First-principles data

With DFT-HSE06, we obtain for substitutional Zr on the Bi site in a sheet of Bi₂Sb₂S₃Te₃ (1 in every 4 substituted) a computed widest gap near the Fermi level of 0.620 eV and a computed gap between filled and empty levels of 0.000 eV.
With DFT-HSE06, we obtain for a neutral Cd self-interstitial in Cd₃Mg₃STe₅ in P3m1 (48-atom supercell, referenced to the pure elements) (remark: doubtful: it includes the strain energy of another functional's geometry) a formation energy of 1.8 eV.
With DFT-r2SCAN, we obtain for AlAu₄ in I4/m a density of states within about 0.2 eV of the Fermi level of 0.275 states/eV per atom.
With DFT (LDA), we obtain for a neutral Te vacancy in La₄As₂TeS in Imma (32-atom supercell, referenced to the pure elements) a formation energy of 3.9 eV.
Calculations on neutral La on the Ir site in Ir₃La₈Te₄Se in R3̄m (32-atom supercell, referenced to the pure elements) with DFT-HSE06 (remark: doubtful: it includes the strain energy of another functional's geometry) yield a formation energy of 3.9 eV.
Calculations on Mg₂Sr₃BaSi₄O₁₄ in Cm with DFT-PBEsol yield an energy of mixing from Ba2MgSi2O7 and Sr2MgSi2O7 in the P-421m structure of 0.847 meV/atom.
With N12, we obtain for MoNCl₃ in P1̄ a computed smallest direct gap of 1.644 eV.
With DFT-PBEsol, we obtain for substitutional Pt on the Pd site (next to 4 Cu, 5 Pd and 3 Y) in Cu₅Pd₅Y₂ in Pmmm (1 in every 10 substituted) a substitution energy of -0.3 eV.
Calculations on CdK₂SbH in P2₁/m with DFT-r2SCAN yield a formation energy of -0.4 eV/atom.
With DFT-r2SCAN, we obtain for the (10-10) surface of LaPdHg in P-62m (13.4 Å film) a density of states within about 0.2 eV of the Fermi level of 0.750 states/eV per atom.
With DFT (LDA), we obtain for a (010)-oriented surface of GaHf₅ in Cmmm (film 19.6 angstroms in thickness) a density of states within about 0.2 eV of the Fermi level of 1.334 states/eV per atom.
With SOGGA11, we obtain for substitutional Re on the Hf site in Hf₂Ge in I4/mcm (1 in every 16 substituted) a density of states within about 0.4 eV of the Fermi level of 0.444 states/eV per atom.
Calculations on substitutional Pb on the Sn site in SnAu₂BaS₄ in C222₁ (1 in every 4 substituted) with DFT-r2SCAN yield a computed widest gap near the Fermi level of 0.622 eV and a computed gap between filled and empty levels of 0.622 eV.
With PBEsol+D3, we obtain for a neutral Al vacancy (site 1 of 4) in Al₄In₂AsSb₅ in P1 (24-atom host supercell) a computed widest gap near the Fermi level of 0.601 eV and a computed gap between filled and empty levels of 0.000 eV.
With DFT-HSE06, we obtain for NbK₃Se₂Te₂ in Fmm2 a computed widest gap near the Fermi level of 1.960 eV and a computed gap between filled and empty levels of 1.960 eV.
With DSH, we obtain for In4Ga2P5As in Pm a computed widest gap near the Fermi level of 1.447 eV and a computed gap between filled and empty levels of 1.447 eV.
With DFT-PBEsol, we obtain for Pd₂TbGe₂ in I4/mmm a magnetic moment of 1.2 μB/atom.
Calculations on substitutional Nb on the Zr site in TaZrK₂O₆ in Fm3̄m (1 in every 4 substituted) with DFT-HSE06 yield a substitution energy of -1.1 eV.
Calculations on LaYAg2O2 in Imma with DFT-PBEsol yield a density of states within about 0.4 eV of the Fermi level of 0.224 states/eV per atom and an energy of mixing from LaAgO and YAgO in the P4/nmm structure of 4.09 meV/atom.
With rVV10, we obtain for HfZrVTe4Se2 in P1 a density of states within about 0.4 eV of the Fermi level of 0.524 states/eV per atom, a spin polarisation near the Fermi level of 53.83 %, a largest spin moment on one atom of 1.557 μB and an energy of mixing from HfZrVTe6 and HfZrVSe6 in the R3 structure of 7.057 meV/atom.
With DFT (LDA), we obtain for a (010)-oriented surface of SnPbSSe in P2₁/m (film 8.4 angstroms in thickness) an electron affinity of 3.9 eV.
With r2SCAN-L, we obtain for neutral Si on the Zn site in ZnAgCaSi₂ in I4̄m2 (25-atom host supercell) a density of states within about 0.4 eV of the Fermi level of 0.212 states/eV per atom.
With DFT-HSE06, we obtain for substitutional Ru on the Ca site in scheelite WCaO₄ (25% Ru doping) a computed widest gap near the Fermi level of 2.600 eV, a computed gap between filled and empty levels of 2.600 eV, a net spin moment of the cell of 4 μB and a largest spin moment on one atom of 3.296 μB.
Calculations on AlInO₃ in R3c with SevenNet-l3i5 (machine-learned potential) yield a volume of 11 Å³/atom.